Computed values

With PBEsol ΔSCF on r2SCAN+rVV10 geometries, we obtain for a surface Hf atom (bonded to 4 O, 2 F and H, and to B of the adsorbate; 1.0 Å below the adsorbate-free surface's top heavy atom) beside reacted B2H6 (rearranged) on fluorine-terminated m-HfO2(001) with a bridging F density of 7.6 nm⁻² (surface concentration Γ = 0.95 nm⁻²) (remark: its lab check passed, but had no case like this; one of several forms of this termination; the surface is metastable, as it has a lower form; its calibration, in a metal, may not carry over; other products may be lower; less sure for a transition metal in a compound) a core-level Hf 4f7/2 binding energy (from the vacuum level of the adsorbate-free surface, calibrated to one measured line) of 22.61 eV.